Simulation summary

r2SCAN meta-GGA predicts that the Th-Ni-Al compound ThNiAl (No. 189) has a DOS at EF with SOC of 0.37 per eV per atom. HSE06 hybrid DFT predicts that F7 Mn6 O5 (No. 5) has a highest Mn on-site moment magnitude within atom-centered spheres of 3.99 Bohr magnetons and a highest F on-site moment magnitude within atom-centered spheres of 0.11 Bohr magnetons. HSE06 hybrid DFT gives F6 Mn3 O2 (No. 2) a theoretical smallest valence-to-conduction band separation at the same k-point of 1.64 eV. r2SCAN meta-GGA gives NaLi₅Br₆ (sodium lithium bromide) (No. 12) a volume per atom of 21.6 A^3/atom.